First-principles data

1. MgLaAuAl (F-43m), (110) surface, 7.6 Å film: optB88-vdW calculated band gap 0.0 eV
2. ferroelectric LiNbO3 (R3c): DFT-PBEsol calculated band gap 3.5 eV; vs measured: band gap 4.2 eV (trigonal, single crystal)
3. rock-salt BaS (Fm-3m), (001) surface, 12.9 Å film: DFT-PBE calculated band gap 2.2 eV; vs measured: bulk BaS (NaCl type, Fm-3m): band gap 3.81 eV (single crystal, 2 K, indirect, X conduction band to Γ valence band)
4. ordered W<sub>0.25</sub>Mo<sub>0.75</sub>Te<sub>0.75</sub>S<sub>0.5</sub>Se<sub>0.75</sub> (Pm): r2SCAN+rVV10 calculated band gap 0.7 eV
5. (1 0 0) o-hafnium oxide surface (Pca2<sub>1</sub>), film 10.4 angstroms in thickness: HSE06@PBE calculated band gap 6.0 eV; vs measured: bulk HfO2 (phase not stated): band gap 5.8 eV (approximate value)
6. aluminum gallium antimonide Al<sub>5</sub>GaSb<sub>6</sub> (Cm), (0 1 0)-oriented surface, film 13.2 angstroms in thickness: DFT-PBE calculated band gap 0.7 eV
7. TaSnS<sub>2</sub>Se<sub>2</sub> (Pm): r2SCAN+SOC calculated band gap 0.0 eV
8. zinc metastannate (ZnSnO<sub>3</sub>) (C2/m), (0 0 1)-oriented surface, film 6.0 angstroms in thickness: optB88-vdW calculated band gap 1.8 eV; vs measured: ZnSnO3 (phase not stated): band gap 3.5 eV (1e+20 carriers per cm³)
9. Fe4Ni (I4/m): DFT-PBEsol calculated band gap 0.0 eV
10. (1 1 0) zinc blende gallium arsenide surface, film 10.1 angstroms in thickness: DFT-PBEsol calculated band gap 0.7 eV; vs measured: bulk GaAs (cubic, F-43m): band gap 1.4 eV (298 K)
11. CdSe, (110) film, about 13 Å thick, with S for the outermost Se: HSE06@PBE calculated band gap 1.8 eV
12. PbSi<sub>2</sub>Ge<sub>3</sub> (P1): DFT-PBEsol calculated band gap 0.0 eV